First-principles data

MnNbAs2, (10-10)-oriented film, about 9 Å thick, with Bi for the outermost As by DFT-PBE -> mean distance to the closest neighbouring atom 2.562 angstrom, separation of the outermost nuclei along the surface normal 9.599 angstrom, distance from a substituted site to the nearest host atom in the film 2.878 angstrom
VTaO4 (Cmmm), (100) surface, 9.9 Å film by DFT-PBE -> mean distance to the closest neighbouring atom 1.931 angstrom, extent of the slab's atomic coordinates along the surface normal 8.975 angstrom, separation of the closest pair of atoms 1.806 angstrom
(100) orthorhombic MgCoO2 surface (Pmn21), 8.2 Å film by DFT-PBE (remark: not the ground state) -> mean distance to the closest neighbouring atom 1.913 angstrom, extent of the slab's atomic coordinates along the surface normal 6.512 angstrom, separation of the closest pair of atoms 1.849 angstrom
(11-20) rhombohedral ZrVWC2 surface (R3m), 7.7 Å film by DFT-PBEsol -> mean distance to the closest neighbouring atom 2.046 angstrom, extent of the slab's atomic coordinates along the surface normal 6.424 angstrom, separation of the closest pair of atoms 1.927 angstrom
CoNiSnSi (P4mm), (110) surface, 4.5 Å film by DFT (LDA) -> mean distance to the closest neighbouring atom 2.325 angstrom, extent of the slab's atomic coordinates along the surface normal 3.020 angstrom, separation of the closest pair of atoms 2.170 angstrom
TaNbAsP (Imm2), (010) surface, 8.5 Å film by DFT-PBEsol -> mean distance to the closest neighbouring atom 2.509 angstrom, extent of the slab's atomic coordinates along the surface normal 7.054 angstrom, separation of the closest pair of atoms 2.457 angstrom
(010) orthorhombic WMoO5 surface (Amm2), 3.7 Å film by DFT-PBEsol -> mean distance to the closest neighbouring atom 1.847 angstrom, extent of the slab's atomic coordinates along the surface normal 2.538 angstrom, separation of the closest pair of atoms 1.787 angstrom
(100) tetragonal Ta2Mo2CN surface (I-4m2), 8.7 Å film by DFT-PBEsol -> mean distance to the closest neighbouring atom 2.088 angstrom, extent of the slab's atomic coordinates along the surface normal 6.987 angstrom, separation of the closest pair of atoms 2.026 angstrom
(001) FeB-type titanium monosilicide surface (Pnma), 7.4 Å film by DFT (r2SCAN) -> mean distance to the closest neighbouring atom 2.450 angstrom, extent of the slab's atomic coordinates along the surface normal 6.585 angstrom, separation of the closest pair of atoms 2.358 angstrom
In2SeS (R3m), sheet, 4 layers by PBE+D3(BJ) -> mean distance to the closest neighbouring atom 2.598 angstrom, separation of the outermost nuclei along the surface normal 29.82 angstrom, average layer-to-layer distance 8.182 angstrom
tetragonal SrHfO3 (I4/mcm), (100) surface, 11.4 Å film by DFT-PBEsol -> mean distance to the closest neighbouring atom 2.114 angstrom, extent of the slab's atomic coordinates along the surface normal 10.48 angstrom, separation of the closest pair of atoms 1.932 angstrom
Mg3Sc, (111)-oriented film, about 8 Å thick, with Pt for the outermost Mg by DFT-PBEsol -> mean distance to the closest neighbouring atom 2.735 angstrom, separation of the outermost nuclei along the surface normal 4.976 angstrom, distance from a substituted site to the nearest host atom in the film 2.638 angstrom
TiTaSi4 (Amm2), (010) surface, 7.1 Å film by DFT-PBE -> mean distance to the closest neighbouring atom 2.478 angstrom, extent of the slab's atomic coordinates along the surface normal 5.923 angstrom, separation of the closest pair of atoms 2.360 angstrom
(0001) rhombohedral cadmium metastannate surface, 5.0 Å film by DFT-PBEsol -> mean distance to the closest neighbouring atom 2.081 angstrom, extent of the slab's atomic coordinates along the surface normal 3.158 angstrom, separation of the closest pair of atoms 2.074 angstrom
rhombohedral ordered In0.5Ga0.5Se (R3m), 2D slab, 2 layers by r2SCAN+D3(BJ) -> mean distance to the closest neighbouring atom 2.555 angstrom, separation of the outermost nuclei along the surface normal 13.33 angstrom, average layer-to-layer distance 8.270 angstrom
(010) orthorhombic Mg2ZnO3 surface (Immm), 8.5 Å film by DFT-PBEsol -> mean distance to the closest neighbouring atom 2.098 angstrom, extent of the slab's atomic coordinates along the surface normal 6.453 angstrom, separation of the closest pair of atoms 2.073 angstrom
hafnium oxide, (100)-oriented film, about 7 Å thick, with S for the outermost O by DFT-PBEsol -> mean distance to the closest neighbouring atom 2.173 angstrom, separation of the outermost nuclei along the surface normal 7.322 angstrom, distance from a substituted site to the nearest host atom in the film 2.510 angstrom
rhombohedral Sb2SeTe2 (R-3m), 2D slab, 3 layers by PBE+D3(BJ) -> mean distance to the closest neighbouring atom 2.953 angstrom, separation of the outermost nuclei along the surface normal 26.76 angstrom, average layer-to-layer distance 9.759 angstrom
(10-10) hexagonal Ta2NbN3 surface (P-62m), 13.5 Å film by DFT-PBEsol -> mean distance to the closest neighbouring atom 2.046 angstrom, extent of the slab's atomic coordinates along the surface normal 12.55 angstrom, separation of the closest pair of atoms 1.961 angstrom
(001) tetragonal ScHf4N5 surface (I4/m), 6.8 Å film by DFT-PBE -> mean distance to the closest neighbouring atom 2.203 angstrom, extent of the slab's atomic coordinates along the surface normal 4.683 angstrom, separation of the closest pair of atoms 2.135 angstrom
Ta2Mo2Se5S3, 2D slab by DFT-PBEsol -> mean distance to the closest neighbouring atom 2.463 angstrom, separation of the outermost nuclei along the surface normal 3.425 angstrom, a 6.619 angstrom, b-axis lattice constant 11.46 angstrom, mean separation ⟨d⟩ between molybdenum and its 6 closest neighbors 2.494 angstrom, mean separation ⟨d⟩ between tantalum and its 6 closest neighbors 2.514 angstrom
(10-10) hexagonal ScRuGe surface (P-62m), 17.8 Å film by DFT (LDA) -> mean distance to the closest neighbouring atom 2.545 angstrom, extent of the slab's atomic coordinates along the surface normal 16.41 angstrom, separation of the closest pair of atoms 2.412 angstrom
hexagonal graphite (carbon), 2D slab, 1 layer by rev-vdW-DF2 -> mean distance to the closest neighbouring atom 1.423 angstrom, separation of the outermost nuclei along the surface normal 0.000 angstrom, a 2.465 angstrom
InGa2Sb3 (Imm2), (010) surface, 13.5 Å film by DFT-PBE -> mean distance to the closest neighbouring atom 2.712 angstrom, extent of the slab's atomic coordinates along the surface normal 11.99 angstrom, separation of the closest pair of atoms 2.671 angstrom